First-principles data

Compound & Space group & Method & Average plasma frequency [eV] \\
\hline
LiTe$_{3}$ & Im$\bar{3}$m & r2SCAN+rVV10, from the Fermi surface & 7.12 \\
Zr$_{4}$O$_{7}$F & P$\bar{4}$3m & r2SCAN, from the Fermi surface & 1.68 \\
Na$_{2}$In$_{3}$Ge$_{3}$ & P6$_{3}$cm & r2SCAN, from the Fermi surface & 2.93 \\
PdIn & P6$_{3}$/mmc & r2SCAN+rVV10, from the Fermi surface & 7.14 \\
LiAg$_{2}$Sb & Cmcm & r2SCAN, from the Fermi surface & 4.18 \\
Cu$_{2}$Si$_{2}$As$_{3}$P & Cmm2 & r2SCAN, from the Fermi surface & 3.67 \\
Er3Si5 & P-62m & r2SCAN+rVV10, from the Fermi surface & 3.49 \\
NaCl-type thorium monophosphide & - & r2SCAN, from the Fermi surface & 5.68 \\
Sc$_{3}$Se$_{4}$ & Pm$\bar{3}$m & r2SCAN+rVV10, from the Fermi surface & 3.52 \\
BiTe$_{2}$ & P$\bar{3}$m1 & r2SCAN+D4, from the Fermi surface & 7.28 \\
alpha′-Ag$_{3}$In & Pm$\bar{3}$m & r2SCAN+rVV10, from the Fermi surface & 8.63 \\
BaZnSi$_{5}$ & Pnma & r2SCAN, from the Fermi surface & 1.44 \\
CuHgZn & Imma & r2SCAN+rVV10, from the Fermi surface & 7.14 \\
Li17Mg5Pd7Ge7Te4 & R3m & r2SCAN+rVV10, from the Fermi surface & 3.51 \\
RbPd$_{2}$P$_{2}$ & P4/mmm & r2SCAN, from the Fermi surface & 3.94 \\
Sc$_{7}$Ni$_{2}$Ga & P4$_{2}$/nmc & r2SCAN, from the Fermi surface & 0.83 \\
Cu4Be3Zn & P4/mmm & r2SCAN, from the Fermi surface & 8.86 \\
ThRu$_{3}$Si$_{2}$ & P6$_{3}$/mcm & r2SCAN, from the Fermi surface & 4.35 \\
Ta4BTe4 & Pbam & r2SCAN, from the Fermi surface & 1.59 \\
Cu$_{3}$ZnGa$_{3}$ & R$\bar{3}$m & r2SCAN, from the Fermi surface & 6.45 \\
HgGa2Al2 & R-3m & r2SCAN+rVV10, from the Fermi surface & 8.75 \\
LiTi$_{3}$O$_{4}$ & C2/m & r2SCAN, from the Fermi surface & 1.94 \\
AgZn$_{2}$Al & Pmm2 & r2SCAN, from the Fermi surface & 7.00 \\
Hf$_{3}$Zr$_{2}$C$_{2}$ & P3m1 & PBEsol, from the Fermi surface & 2.68 \\